Computed values

interstitial H<sub>2</sub> in amorphous InGaZnO_x (In:Ga:Zn = 10:1:1), averaged over void-adjacent sites by HSE06 (relaxed in HSE06) (remark: a learned potential made the glass; not checked against measurements) -> lowest single-hop barrier (charge 0, from H2 to one H on metal and a hydroxyl) 0.42 eV, lowest single-hop barrier (charge 0, H2 moves to another place) 1.03 eV
the second transition state in the aqueous cleavage of the Si-C bond of Si(OSiH3)3-CH3 (a cluster model of a low-k organosilicate) by F⁻, 3 further explicit waters, etchant at 1 mol/L, associative path; at this point: Si-O forms, Si-C breaks and H transfer by B3LYP-D4/C-PCM -> Si-C distance (bond to the leaving group) 2.228 Å, magnitude of the imaginary frequency 1440 cm-1, Si-O distance (forming bond) 1.898 Å, angle between the forming bond and the bond to the leaving group 77 degrees
TiAlN<sub>2</sub> (I4<sub>1</sub>/amd), Co<sub>i</sub> diffusion, alloy with ordered site occupancies by optB86b-vdW on r²SCAN geometries (remark: not checked against measurements) -> migration barrier (along [100]) 1.14 eV, migration barrier (in all three dimensions) 1.33 eV, solution energy at the highest saddle (against bulk Co) 7.06 eV
gas-phase ion-pair formation e⁻ + ZnPh → Zn⁺ + Ph⁻ + e⁻ by r²SCAN-D4//ωB97X-D3(BJ) (remark: not checked against measurements) -> thermochemical threshold energy at 0 K 9.63 eV
a-SiO<sub>2</sub> (4.1 OH/nm²), (cyclopentadienyl)trimethoxohafnium adsorbed on a full inhibitor layer of acetic acid (bound by AcOH + OH* → C2H3O2* + H2O; 3.4 per nm²), less one molecule per cell,, slab cell with a surface area of 1.45 nm² by r²SCAN+rVV10 (remark: one patch of a glass that a learned potential made; the slab has a lower form) -> shortest distance from the molecule's Hf to an inhibitor's O 2.38 Å, shortest distance from the molecule's Hf to the surface's O 2.37 Å, shortest distance from the molecule's O to the surface's Si 1.80 Å, height of the precursor's Hf above the undisturbed layer's top heavy atom -0.7 Å, net Bader charge of the adsorbed molecule 0.00 e
In-substituted m-phase Hf<sub>0.5</sub>Zr<sub>0.5</sub>O<sub>2</sub> (P21/c) with an In cation fraction of 18.8% and a compensating O-vacancy fraction of 4.69%, relaxed lattice parameters and positions (zero stress), one Hf<sub>13</sub>Zr<sub>13</sub>In<sub>6</sub>O<sub>61</sub> SQS, no configurational averaging by HSE06 on r²SCAN+rVV10 geometries (remark: not checked against measurements; the polar phase is strongly distorted; a more distorted form of the stress-free polar phase is lower) -> highest filled level relative to the polar Pca21 phase's (aligned at the anions) -0.10 eV, lowest empty level relative to the polar Pca21 phase's (aligned at the anions) 0.21 eV
HF/HCl-induced Si–O scission in Si(OSiH<sub>3</sub>)(OH)<sub>2</sub>-OSiH<sub>3</sub> (a cluster mimicking SiO<sub>2</sub>) in aqueous medium, 3 extra explicit H2O, [preassociated etchant] = 1 M, associative alternative to the lowest-energy path found by LC-ωPBE-D3(BJ)/SMD//B3LYP-D4 (remark: this method missed its lab check) -> Gibbs energy barrier at 25 °C (largest rise from the reactants or any minimum reached first) 68.1 kJ/mol
t-ZrO<sub>2</sub> (001) slab in vacuum (P42/nmc, 2 cation layers), hkl in the 3.6 × 3.6 × 5.2 Å cell setting, 2 H<sub>2</sub>O/26 Å² adsorbed on each face by r²SCAN+rVV10 (remark: this method missed its lab check; the film left that phase as it relaxed, and what it became depends on the search) -> energy change from the bare film (per H2O taken up, negative if favorable) -1.384 eV
180° ferroelectric domain wall lying in the (10-10) plane of wurtzite Al<sub>0.167</sub>Ga<sub>0.833</sub>N, zigzag IDB*, single disorder realization, 216 sites by r²SCAN on r²SCAN+rVV10 geometries (remark: not checked against measurements) -> wall energy 319 mJ/m², mean barrier for the wall to move one step, held flat 557 mJ/m²
single platinum adatom on the hydrogen-terminated (111) surface of silicon (one hydrogen atom per top-layer atom) by DFT-PBEsol (remark: the same calculation in r2SCAN+rVV10 missed its lab check on barriers; it lies within the top layers, so is no ordinary adatom) -> hopping diffusion barrier in the easiest direction 0.861 eV
Si2N2O (Cmc21), vacancy of O, charge 0, atom: Si with 3 N at 1.75 to 1.76 Å, 1.4 Å from the defect by r²SCAN ΔSCF (remark: such values missed their lab check; the frozen core may make Si's shifts 10 to 20% too large) -> core-level Si 2p binding-energy shift (relative to the perfect crystal) -0.48 eV, initial-state part of the Si 2p shift (relative to the perfect crystal) 0.10 eV, final-state (screening) part of the Si 2p shift (relative to the perfect crystal) -0.58 eV
bare TiN(100), (tert-butyl)(dimethylamino)dimethylsilane adsorbed, 1.16 nm² cell by r²SCAN+rVV10 -> change in the cell's dipole moment on adsorption (positive if its positive end points outward) 0.41 e Å, change in work function on adsorption -0.65 eV, zero-point correction to the adsorption energy 0.06 eV, harmonic entropy of adsorption (250 °C, 1 bar) -222 J/(mol K)
single adatom of Cu on the Ru(0001) substrate capped with one pseudomorphic Pd layer by r²SCAN+rVV10 (remark: not checked against measurements; the added element's arrangement is assumed) -> hopping diffusion barrier in the easiest direction 0.099 eV
LuRh3B2 (P6/mmm), (10-10) top surface, current in that plane and perpendicular to [0001], single crystal with fully diffuse surfaces by r²SCAN + a Boltzmann size-effect model (remark: not checked against measurements; its bulk resistivity comes from a calculation that missed its lab check) -> square-wire resistivity at 295 K (5 nm wide) 174 μΩ cm, square-wire resistivity at 295 K (10 nm wide) 130 μΩ cm, square-wire resistivity at 295 K (20 nm wide) 108 μΩ cm
non-polar orthorhombic (Pbcn) HfO2 with Y on 6.25% of the cation sites and compensating vacancies on 1.56% of the O sites, with the dopants filling adjacent cation planes in turn, normal to the polar phase's b axis, Hf<sub>30</sub>Y<sub>2</sub>O<sub>63</sub> periodic cell, no epitaxial constraint, relaxed lattice by DFT-PBEsol -> shortest edge of the pseudocubic cell 4.940 Å, middle edge of the pseudocubic cell 5.215 Å, longest edge of the pseudocubic cell 5.712 Å
Re(0001) with 3.8×10¹⁴ Br/cm² on its terrace, etch step *ReBr + *Br → ReBr2(g) (the Re is an adatom, and takes Br from the terrace), A = 1.05 nm² per surface cell by r²SCAN+rVV10 -> zero-point correction to the activation barrier -0.01 eV
parallel bilayer of MoSe2 on WSe2 sliding from AbA BcB to AbA CaC stacking, atomic planes listed from the bottom, A/B/C for anions, layers strained to share one in-plane unit cell by optB86b-vdW (remark: not checked against measurements; sensitive to the choice of valence shells) -> interlayer binding energy (in AbA BcB stacking) 24.77 meV/Å², sliding barrier (out of AbA BcB stacking) 16.83 meV per unit cell, sliding barrier per area (out of AbA BcB stacking) 1.791 meV/Å², sliding barrier (out of AbA CaC stacking) 15.74 meV per unit cell, peak interlayer shear stress (out of AbA BcB stacking) 474 MPa
gaseous CoCl2(OH2) by PBE0-D3(BJ) -> dipole moment 4.57 D, HOMO energy -7.90 eV, calculated HOMO-LUMO gap 4.88 eV, zero-point energy 71.4 kJ/mol, standard entropy at 298 K 368 J/(mol K), harmonic wavenumber of the strongest infrared band 398 cm-1
hydroxylated m-HfO<sub>2</sub>(-111) with terminal and bridging OH coverages of 2.3 and 2.3 nm⁻², F atom (in F4HMoO; bonded to Mo; one of 2 alike) of the adsorbed product of the step O-MoF5* + H2O → O-MoF4(OH)* + HF (earlier: MoF6 binds at O-H and loses F as HF), at a coverage of 0.76/nm² by HSE06 ΔSCF on r²SCAN+rVV10 geometries (remark: not checked against measurements; the product may have lower forms) -> core-level F 1s binding-energy shift (relative to F bonded to Mo in gaseous MoF6) -2.73 eV
the aqueous equilibrium [Ga(H2O)6]³⁺ + CH4N2O ⇌ [Ga(CH4N2O)(H2O)5]³⁺ + H2O, ligand, in any protonation state: urea by r²SCAN-D4/SMD//B3LYP-D4 with 12 explicit outer waters (remark: the same calculation in ωB97M-V/SMD missed its lab check; the method's mean absolute error on like measurements is 1.9 log units) -> log10 of the binding constant at 25 °C -0.4
C-type scandium oxide, hydrogen interstitial defect (H<sub>i</sub>), atoms exchanged with reservoirs of the pure elements by hybrid DFT (HSE06) (remark: a lower state may be missing; not checked against measurements) -> formation energy with Fermi level in mid gap 0.07 eV, most stable charge with Fermi level in mid gap 1 e, formation energy with Fermi level at valence band top (charge +1) -2.78 eV, formation energy with Fermi level at valence band top (charge -1) 4.83 eV
Ru-substituted (Al site) asymmetric 52.2° Σ75 (3 -4 0)/(2 -11 10) boundary in RuAl (CsCl type), lowest-energy configuration found, 1.5 antisites/nm² by RPBE (remark: not checked against measurements) -> segregation energy from a substitutional site in bulk RuAl (negative if bound) (mean per antisite atom) -0.63 eV
Mo (Im-3m), in shear on (110) along [1-11], other stresses relaxed by RPBE -> true shear stress (at 19% shear strain) 15.0 GPa, true shear stress (at 21% shear strain) 14.8 GPa, true shear stress (at 24.5% shear strain) 13.5 GPa
H (interstitial) at the Al<sub>3</sub>Sc/TiN coincidence interface ((111)∥(111), Ti-terminated TiN), Γ = 1/0.87 atoms/nm², 1:4 interface supercell, twisted by 0°, TiN lattice strained -3.4% and -3.4% by DFT (r2SCAN) (remark: not checked against measurements; an idealized interface, with no sites tried inside the TiN) -> segregation energy from an interstitial site in bulk Al3Sc (negative if bound) (most stable site) -1.42 eV
the gas-phase ion-pair formation e⁻ + MgH2 → MgH⁺ + H⁻ + e⁻ by ωB97M-V//ωB97X-D3(BJ) (remark: not checked against measurements) -> thermochemical threshold energy at 0 K 9.16 eV
hydroxylated α-Al<sub>2</sub>O<sub>3</sub>(0001) surface with 15.3 bridging OH groups per nm², I atom (in HfI3; bonded to Hf; accepting 2 H bonds from O; one of 3 alike) of the adsorbed product of the step O-H* + HfI4 → O-HfI3* + HI, at a coverage of 0.73/nm² by r²SCAN+rVV10 (remark: the product may have lower forms) -> bond length I-Hf 2.91 Å, shortest hydrogen-bond length from H to its acceptor (accepted from O) 2.84 Å, height above the adsorbate-free surface's top heavy atom 3.0 Å
a-InGaZnO<sub>4</sub> (6.9 OH/nm²), reaction C4H9S* → C4H8 + S* + H* at a full inhibitor layer of butanethiol (bound by BuSH + OH* → C4H9S* + H2O; 5.2 per nm²), slab cell with a surface area of 1.16 nm² by transition-state theory on r²SCAN+rVV10 (remark: this method missed its lab check on layers' densities and losses; one patch of a glass that a learned potential made; other bonds change too; the slab has a lower form; with estimated vibrations) -> log10 of the prefactor of the forward reaction in s⁻¹ (250 °C) 12.9, log10 of the rate constant of the forward reaction in s⁻¹ (250 °C) -4.9
m-HfO<sub>2</sub>(001) with TiN(111) top and bottom electrodes, Hf atom (bonded to 6 O at 2.00 to 2.29 Å; 2.5 Å into the monoclinic HfO2(001) from the electrode's outer plane) in a stack by PBEsol ΔSCF on r²SCAN geometries (remark: atoms' shifts narrowly missed their lab check; one small model of the interface; the oxide's binding energies are probably too high) -> difference of the Hf 4f binding energy from that of gaseous HfF4 (the solid's counted from the Fermi level, and the gas's from the vacuum level) -8.82 eV
cleavage of the AlH<sub>2</sub>–CF<sub>3</sub> bond in gas-phase AlH<sub>2</sub>(CF<sub>3</sub>) by r²SCAN-D4//ωB97X-D3(BJ) (remark: not checked against measurements) -> bond dissociation energy at 0 K 3.09 eV
glassy In<sub>2</sub>O<sub>3</sub>, In atom (neighbours O at 2.09, 2.15, 2.21, 2.30 and 2.49 Å; H at 1.75 Å; nearest metal In at 3.12 Å; 1.75 Å from the defect) at interstitial H (charge -1; as H on metal; nearest metals In at 1.8 Å, In at 2.3 Å, In at 2.5 Å, In at 2.5 Å and In at 3.2 Å) by DFT (r2SCAN) (remark: not checked against measurements; a learned potential made the glass; usually not the lowest form at this charge; without the cell's charged background, about 0.2 eV higher per unit of positive charge; with the core hole its sign may differ) -> initial-state In 1s binding-energy shift (relative to its element's mean in the defect-free film) -0.09 eV, initial-state In 1s binding-energy shift (relative to the same atom without the defect) -0.11 eV
fluorine-passivated wurtzite ZnO(10-10) with 11.9 fluorine atoms per nm², ligand transfer F* + SiHCl(CH3)2 → Cl* + SiHF(CH3)2, which hands Cl to a top Zn atom (originally bonded to 4 F and 1 O), A = 1.34 nm² per surface cell by transition-state theory on ωB97M-V//r²SCAN+rVV10 (remark: r2SCAN+rVV10 missed its lab check on barriers; a lower path may exist; the surface is metastable, as it has a lower form) -> log10 of the rate of crossing the barrier in s⁻¹ (from the gas at 1 Torr, per free site, 150 °C) 0.8, log10 of the rate of crossing the barrier in s⁻¹ (from the gas at 1 Torr, per free site, 250 °C) 0.8, log10 of the rate of crossing the barrier in s⁻¹ (from the gas at 1 Torr, per free site, 350 °C) 0.8, log10 of the rate constant of crossing the barrier in s⁻¹ (from the adsorbed state, 150 °C) 6.0, log10 of the rate constant of crossing the barrier in s⁻¹ (from the adsorbed state, 250 °C) 7.2, log10 of the rate constant of crossing the barrier in s⁻¹ (from the adsorbed state, 350 °C) 8.0
O vacancy filled by one H in amorphous In-Ga-Zn oxide, In:Ga:Zn atomic ratio 4:1:1, mean value over the sites by HSE06 (relaxed in HSE06) (remark: a learned potential made the glass; not checked against measurements) -> reaction energy per H of filling the vacancy from H2 gas (negative if favourable) (charge 0 when empty and +1 when filled, Fermi level at the conduction band minimum) -0.54 eV, reaction energy per H of filling the vacancy from H2 gas (negative if favourable) (charge +2 when empty and +1 when filled, Fermi level at the conduction band minimum) 0.07 eV